crystal  system  functional  remark  result
amorphous HfO$_2$ surface bearing 6.7 OH groups per nm²  HfCl4 adsorbed on a full inhibitor layer of methanethiol (bound by MeSH + OH* → CH3S* + H2O; 3.3 per nm²), in-plane cell area 1.19 nm²  transition-state theory on ωB97M-V//r2SCAN+rVV10  not checked against measurements; one patch of a glass that a learned potential made; with estimated vibrations  Arrhenius E$_{des}$ for intact molecular desorption at 250 °C 1.69 eV; log10[k$_{des}$,mol (s⁻¹)] at 150 °C -2.4; log10[k$_{des}$,mol (s⁻¹)] at 250 °C 1.4; log10[k$_{des}$,mol (s⁻¹)] at 350 °C 4.0
amorphous SiO$_2$ surface bearing 4.1 OH groups per nm²  reaction O-H* + Cu(hfac)2 → O-Cu(hfac)* + Hhfac (Cu(hfac)2 = bis(hexafluoroacetylacetonato)copper) at a full inhibitor layer of (dimethylamino)trimethylsilane (bound by SiMe3(NMe2) + H* → SiC3H9* + C2H7N; 2.8 per nm²), in-plane cell area 1.45 nm², pressure of the gas 10 Pa  transition-state theory on r2SCAN+rVV10  not checked against measurements; crowded by its periodic images; one patch of a glass that a learned potential made; the slab has a lower form; with estimated vibrations  Arrhenius activation energy referenced to the adsorbed state at 250 °C 2.02 eV; lg(A/s⁻¹) for the forward reaction of the adsorbed reactant, T = 250 °C 11.7; log10[k(250 °C)/s⁻¹] for the adsorbed precursor state reacting -7.7
bare ruthenium(0001)  reaction C4H10N* → C4H9N + H* at a full inhibitor layer of butylamine (bound by BuNH2 → C4H10N* + ½ H2; 2.5 per nm²), in-plane cell area 1.57 nm²  rev-vdW-DF2//r2SCAN+rVV10  r2SCAN+rVV10 missed its lab check on layers' densities and losses  activation barrier 0.67 eV; heat of reaction at the DFT energy level (ΔE), to adsorbed products -0.06 eV; reaction energy with products at infinite separation 1.50 eV; byproduct desorption energy, E$_{des}$ 1.55 eV
bare TiN(100)  reaction Cu(dmap)2 → Cu(dmap)* + dmap* (Cu(dmap)2 = bis(1-dimethylamino-2-propoxo)copper), 1.78 nm² cell  RPBE//r2SCAN+rVV10  not checked against measurements; a structure isn't fully relaxed  final-state energy with products adsorbed, relative to reactants at infinite separation -1.29 eV
0.50 ML O/W(110) in the (2×1) phase (3-fold hollow sites)  reaction Ru(EtCp)2 → Ru(EtCp)* + EtCp* (Ru(EtCp)2 = bis(ethylcyclopentadienyl)ruthenium), in-plane cell area 1.13 nm², pressure of the gas 10 Pa  transition-state theory on optB88-vdW//r2SCAN+rVV10  r2SCAN+rVV10 missed its lab check on sticking probabilities; the saddle covers only part of the step; with estimated vibrations  log10[k(250 °C)/s⁻¹] for the adsorbed precursor state reacting 1.1